Simulation summary

With DFT-r2SCAN, we obtain for ScHf2Fe in Cmcm a formation energy of 0.0 eV/atom.
With r2SCAN+rVV10, we obtain for Ag1 Ce1 Cl6 Na1 in No. 163 a mean Bader basin volume (Na) of 9.2 Å³, a mean Bader basin volume (Ag) of 18.7 Å³, a mean Bader basin volume (Ce) of 17.6 Å³ and a mean Bader basin volume (Cl) of 31.9 Å³.
Calculations on Mg2RhGa3 in P63/mmc with DFT-r2SCAN yield a unscreened plasma energy of free electrons of 5.29 eV, a least unscreened plasma energy over polarisations of 5.11 eV, a lowest plasmon of 15.03 eV, a plasmonic quality −ε1/ε2 at 633 nm of 0.04, a sunlight absorbed by an opaque piece of 39 % and a daylight through a 10 nm film of 19 %.
With DFT-r2SCAN, we obtain for Ba1 O8 Ru1 V2 in No. 147 a nearest neighbours (V–O) of 1.65 Å, a nearest neighbours (Ru–O) of 1.96 Å and a nearest neighbours (Ba–O) of 2.89 Å.
Calculations on Ag1 Ni2 S4 in No. 227 with r2SCAN + spin-orbit coupling yield an orbital moments (spins along a, Ag) of 0.004 μB and an orbital moments (spins along a, Ni) of 0.024 μB.
Calculations on B1 Bi1 F10 Sr1 in No. 14 with DFT-r2SCAN yield a mean electron effective mass of 2.10 m_e.
With r2SCAN+rVV10, we obtain for WTe3 in P21/c an electrons per atom (filled shells, W 5d) of 5.2, a band centre from the Fermi level (filled shells, W 5d) of -2.70 eV, an electrons per atom (filled shells, Te 5s) of 1.8, a band centre from the Fermi level (filled shells, Te 5s) of -11.77 eV, an electrons per atom (filled shells, Te 5p) of 4.1 and a band centre from the Fermi level (filled shells, Te 5p) of -3.53 eV.
With r2SCAN+rVV10 shifted to the HSE06 gap, we obtain for AgScCl4 in C2/m a refractive index at long wavelengths of 1.90, an electronic permittivity of 3.60, a refractive index at 589 nm of 1.95, a birefringence at long wavelengths of 0.136, a birefringence at 589 nm of 0.174 and a Abbe number of 22.